Simulation summary

When a C-for-N substitution (next to 2 In and 4 Sc) in InScN₂ (P4/mmm) (1 in 16) is calculated with DFT (PBEsol) (remark: doubtful), the net spin magnetic moment per cell is 0.095 μB and the maximum atom-resolved spin moment is 0.013 μB. When a neutral vacant Ga site in GaInN₂ (R3m) (28-atom cell) is calculated with DFT (PBEsol) (remark: doubtful: the moment doesn't fit the electron count, so bands are partly filled on this k-mesh), the net spin magnetic moment per cell is 2.887 μB and the maximum atom-resolved spin moment is 0.396 μB. We ran DFT (PBEsol) on a neutral vacant C site (next to 4 C) in Si₃C₅ (P-43m) (32-atom cell) (remark: doubtful) and found that its net spin magnetic moment per cell is 0.406 μB and its maximum atom-resolved spin moment is 0.025 μB. We ran PW91 on a N-for-O substitution (site 3 of 3) in silica (Ima2) (12.5% N) and found that its net spin magnetic moment per cell is 1 μB and its maximum atom-resolved spin moment is 0.706 μB. When Sb substituting for V in HfVO4 (Pmn21) (1 in 4) is calculated with r2SCAN meta-GGA, the net spin magnetic moment per cell is 3.999 μB and the maximum atom-resolved spin moment is 1.420 μB. We ran DFT (PBE) on a Hg-for-In substitution in delafossite copper indium oxide (R-3m) (1 in 7) and found that its net spin magnetic moment per cell is 0.999 μB and its maximum atom-resolved spin moment is 0.114 μB. When an Al-for-Zn substitution (site 3 of 3) in ZnCdTe₂ (P3m1) (1 in 9) is calculated with DFT (PBE) (remark: doubtful), the net spin magnetic moment per cell is 0.107 μB and the maximum atom-resolved spin moment is 0.023 μB. We ran SCAN on a Bi-for-Hf substitution in Zr₂HfS₆ (P-3m1) (1 in 4) (remark: doubtful) and found that its net spin magnetic moment per cell is 0.106 μB and its maximum atom-resolved spin moment is 0.014 μB. When a Br-for-S substitution (site 1 of 4) in ZrHf₃S₈ (C2/m) (12.5% Br) is calculated with HSE06 hybrid DFT (remark: doubtful), the net spin magnetic moment per cell is 0.250 μB and the maximum atom-resolved spin moment is 0.085 μB. When a neutral vacant P site in AlInPSb (R3m) (28-atom cell) is calculated with mBJ (remark: doubtful), the net spin magnetic moment per cell is 0.250 μB and the maximum atom-resolved spin moment is 0.025 μB. When an Al-for-Ge substitution (site 2 of 3) in Ge₃Si₃N₈ (Pm) (1 in 6) is calculated with DFT (PBE) (remark: doubtful), the net spin magnetic moment per cell is 0.055 μB and the maximum atom-resolved spin moment is 0.100 μB. We ran PBEsol+D3(BJ) on a neutral vacant In site in Ga₅In₂P₇ (Imm2) (28-atom cell) (remark: doubtful) and found that its net spin magnetic moment per cell is 0.913 μB.